Calculated properties

Q: What does r²SCAN give for MgPt$_{2}$Ga in P4/mmm?
A: The elastic-constant Debye temperature T$_{D}$ is 308.2 K.

Task: estimate the HSE06 result for Pb$_{2}$ZrHfO$_{6}$ in R3m.
Answer: elastic-constant Debye temperature T$_{D}$ 366.2 K

Q: What does PBEsol give for La$_{3}$CuO$_{6}$ in P2/m?
A: The elastic-constant Debye temperature T$_{D}$ is 392.9 K.

Q: What does WC give for Na$_{4}$BaAs$_{2}$ in R-3m?
A: The elastic-constant Debye temperature T$_{D}$ is 252.2 K.

Task: estimate the PBEsol result for Zr2CN in R-3m.
Answer: elastic-constant Debye temperature T$_{D}$ 723.8 K

Task: estimate the HSE06 result for BaPtZn2 in R-3m.
Answer: elastic-constant Debye temperature T$_{D}$ 168.8 K

Task: estimate the r²SCAN result for ZrS2 in P21/m.
Answer: elastic-constant Debye temperature T$_{D}$ 375.8 K

Task: estimate the PBEsol result for HfTaW$_{2}$C$_{4}$ in Cmmm.
Answer: elastic-constant Debye temperature T$_{D}$ 568.0 K

Q: What does HSE03 give for MgCd2ZnSe4 in R3m?
A: The elastic-constant Debye temperature T$_{D}$ is 217.4 K.

Q: What does PBEsol give for Hf$_{2}$VAu in P4/mmm?
A: The elastic-constant Debye temperature T$_{D}$ is 209.9 K.

Task: estimate the PET-OMat-S (machine-learned potential) result for Sr$_{4}$Mn$_{4}$Sn$_{3}$Ge in I4mm (remark: not the ground state).
Answer: elastic-constant Debye temperature T$_{D}$ 227.9 K

Q: What does HSE06 give for BaCu2Sn2 in C2/m?
A: The elastic-constant Debye temperature T$_{D}$ is 238.4 K.

Q: What does r²SCAN give for Ca$_{2}$SrO$_{3}$ in P-3m1?
A: The elastic-constant Debye temperature T$_{D}$ is 569.0 K.

Q: What does r²SCAN give for magnesium germanium nitride (MgGeN$_{2}$) in R-3m?
A: The elastic-constant Debye temperature T$_{D}$ is 850.5 K.

Q: What does PBEsol give for CsSnAlF$_{6}$ in P1?
A: The elastic-constant Debye temperature T$_{D}$ is 208.7 K.

Q: What does PBEsol give for Ta$_{3}$HfC$_{4}$ in Pmmm?
A: The elastic-constant Debye temperature T$_{D}$ is 587.7 K.

Q: What does PBEsol give for CsBe4P3 in P4/mmm?
A: The elastic-constant Debye temperature T$_{D}$ is 472.9 K.

Task: estimate the PBEsol result for HfNb$_{3}$Se$_{6}$ in R-3.
Answer: elastic-constant Debye temperature T$_{D}$ 278.6 K

Task: estimate the PET-OMat-S (machine-learned potential) result for MnCoPtAu in Pmmm (remark: not the ground state).
Answer: elastic-constant Debye temperature T$_{D}$ 308.2 K

Q: What does PBEsol give for TaVMn in Imma?
A: The elastic-constant Debye temperature T$_{D}$ is 387.5 K.

Q: What does PET-OMat-S (machine-learned potential) give for ordered PbSe$_{1.5}$S$_{0.5}$ in Pm?
A: The elastic-constant Debye temperature T$_{D}$ is 120.6 K.

Q: What does PBEsol give for Ir2RhZn in I-4m2?
A: The elastic-constant Debye temperature T$_{D}$ is 385.1 K.

Task: estimate the PBEsol result for Ag$_{6}$In in C2/m.
Answer: elastic-constant Debye temperature T$_{D}$ 228.5 K

Q: What does PBEsol give for Ta$_{5}$V in Cmmm?
A: The elastic-constant Debye temperature T$_{D}$ is 260.1 K.